First-principles data

compound  symmetry  case  method  remark  result
WMoGe2Si2  Amm2  (010) surface, 9.2 Å film  HISS  -  calculated band-gap energy 0.0 eV
CdZn2Se2Te  P3m1, #156  -  HSE06 hybrid DFT  -  me* 0.12 mₑ
ordered Hg0.5Zn0.5Te(1 0 0) surface  Pmn2_1, #31  film thickness 8.9 Å  mBEEF  -  electron affinity 4.2 eV
ordered Sn0.0625Ge0.6875Si0.25  P1, #1  -  HSE06 hybrid DFT  -  calculated largest Eg near the Fermi energy 0.608 eV; calculated gap between the highest occupied and lowest unoccupied levels 0.608 eV
In3Al2N5  Imm2  neutral In vacancy (site 2 of 2), 30-atom cell  r²SCAN+rVV10  -  total magnetic moment per cell 3 Bohr magnetons; largest local spin magnetic moment μ_spin 0.664 Bohr magnetons
ordered Sn0.5Ge2.5C  Cm, #8  B at the C position (next to 4 Ge), 1-in-8 replacement  HSE06 hybrid DFT  -  substitution energy E_sub -1.3 eV
Cs2CdGeTe4(1 0 0) surface  I-42m, #121  film thickness 4.5 Å  GGA-PBEsol  -  surface formation energy 0.2 J/m2
Cs4CrTe4(1 1 0) surface  I-42m, #121  film thickness 15.9 Å  HSE06 hybrid DFT  doubtful: the step to a band edge, which was taken from another method's bands, may not hold here  calculated band-gap energy 1.1 eV
ScAl5N6  P3m1, #156  neutral N self-interstitial, 48 atoms/cell  TASK  -  total magnetic moment per cell 1 Bohr magnetons; largest local spin magnetic moment μ_spin 0.384 Bohr magnetons
BaAg2BSe4  I-42m  neutral B vacancy, 32-atom cell, from the pure elements  GGA-PBEsol  -  formation energy 2.1 eV
V2Ru(10-11) surface  P-3m1, #164  film thickness 10.7 Å  GGA-PBEsol  -  surface formation energy 3.3 J/m2
CdAl4As4Se  R3m  Te substituting for As (site 1 of 4), 1 in 16  PET-OMat-S (machine-learned potential)  -  substitution energy E_sub 0.2 eV
Au4Cu2Zn3  -  thin (001)-oriented layer, around 12 Å in thickness, indices relative to the ordered structure's axes  vdW-DF-cx  -  electronic DOS in a window of about ±0.2 eV centered on the Fermi energy 0.260 states/eV per atom
Mo2Ni  I4/mcm  (101) surface, 5.5 Å film  MACE-MPA-0 (machine-learned potential)  -  surface formation energy 2.5 J/m2
Zr2PtGe2  C2/m  -  GGA-PBEsol  -  elastic-constant Debye temperature TD 335.4 K
ordered RhIn0.2Al0.8(1 1 0) surface  P4/mmm, #123  film thickness 8.4 Å  vdW-DF3-opt2  -  vacuum work function 4.9 eV
ordered Sn0.5Ge0.5  P-4m2, #115  Sb at the Sn position (site 1 of 2), 1-in-16 replacement  LAK  doubtful: it includes the strain energy of another functional's geometry  substitution energy E_sub 0.2 eV
Rh4Ni3Ge(1 0 0) surface  I4/mmm, #139  film thickness 3.8 Å  GGA-PBEsol  -  ⟨dNN⟩ 2.450 Å; distance between the top and bottom atomic planes of the slab 2.301 Å; separation of the closest pair of atoms 2.392 Å
CoNi2Al4  C2/m  (100) surface, 8.8 Å film  GGA-PBEsol  -  surface formation energy 1.7 J/m2
La2SbTe3  P4/nmm, #129  -  GGA-PBEsol  -  incompressibility 61 GPa
RbKTl2Cl4  P2/m, #10  neutral antisite K on the Rb sublattice, 32-atom simulation cell, with respect to the elemental phases  AM05  doubtful: it includes the strain energy of another functional's geometry  formation energy 0.1 eV
TaMo2CN2  P-6m2, #187  -  r²SCAN+SOC  -  electronic DOS in a window of about ±0.4 eV centered on the Fermi energy 0.296 states/eV per atom
RbLi2YCl6(11-20) surface  R-3, #148  film thickness 13.0 Å  r2SCAN meta-GGA  -  electron affinity 2.4 eV
TaNb2Mo3  Pmma, #51  -  SevenNet-0 (machine-learned potential)  -  incompressibility 225 GPa